First-principles data

When LaY<sub>2</sub>Co<sub>2</sub>B<sub>2</sub>P<sub>3</sub> in I4/mmm is calculated with DFT (PBEsol), the E<sub>f</sub> is -0.9 eV/atom. We ran hybrid DFT (HSE06) on W4NiGaS8 in F-43m and found that its E<sub>f</sub> is -0.7 eV/atom. We ran SevenNet-0 (machine-learned potential) on PbZn<sub>5</sub>S<sub>6</sub> in P3m1 and found that its E<sub>f</sub> is -0.7 eV/atom. When CuInSn in R-3m is calculated with PET-OMat-S (machine-learned potential), the E<sub>f</sub> is 0.0 eV/atom. We ran DFT (r2SCAN) on RbNaIrF<sub>6</sub> in P312 and found that its E<sub>f</sub> is -2.4 eV/atom. When TaIr<sub>7</sub> in Fm-3m is calculated with DFT-LDA (remark: doubtful: it includes the strain energy of another functional's geometry), the E<sub>f</sub> is -0.3 eV/atom. When BaLa<sub>2</sub>Nb<sub>2</sub>O<sub>9</sub> in I4/mmm is calculated with rev-vdW-DF2, the E<sub>f</sub> is -3.3 eV/atom. We ran DFT-LDA on Co2Pt in P-3m1 (remark: doubtful: it includes the strain energy of another functional's geometry) and found that its E<sub>f</sub> is 0.0 eV/atom. When BaCdCu<sub>2</sub>P<sub>2</sub> in P-3m1 is calculated with SevenNet-0 (machine-learned potential), the E<sub>f</sub> is -0.4 eV/atom. We ran PET-MAD-S 1.6 (machine-learned potential) on LaRuSn in P4/nmm and found that its E<sub>f</sub> is -0.6 eV/atom. We ran vdW-DF-cx on Sc3TiSn2N2 in P3m1 (remark: doubtful: it includes the strain energy of another functional's geometry) and found that its E<sub>f</sub> is -1.4 eV/atom. When K<sub>2</sub>AlF<sub>6</sub> in P-3m1 is calculated with OFR2, the E<sub>f</sub> is -2.8 eV/atom. When TiW4Se10 in P-3m1 is calculated with rev-vdW-DF2, the E<sub>f</sub> is -0.5 eV/atom. We ran TM on SrLaAu<sub>4</sub>Sn<sub>4</sub> in P4mm (remark: doubtful: it includes the strain energy of another functional's geometry) and found that its E<sub>f</sub> is -0.6 eV/atom. When Ti2Co4ZnAl in P4/mmm is calculated with MACE-MPA-0 (machine-learned potential), the E<sub>f</sub> is -0.4 eV/atom. We ran PET-OMAD-S (machine-learned potential) on Rh<sub>4</sub>InAl<sub>3</sub> in P4/mmm and found that its E<sub>f</sub> is -0.9 eV/atom.